r²SCAN on HSE06 geometries predicts that a nearest-neighbor C_{N}–C_{B} pair in h-BN [P63/mmc, #194] (at the measured lattice, charge -1, spin 1/2, about C2v symmetry, nucleus: B with 3 N at 1.44 to 1.46 Å, 2.49 Å from the atom with the most spin, mean of 2 alike) (remark: in a test radical the isotropic part was over 25% off the all-electron value) has a ¹¹B Fermi contact term A_iso of 4.98 MHz and a dipolar hyperfine coupling T of ¹¹B (A∥ = a_iso + 2T) of 1.98 MHz.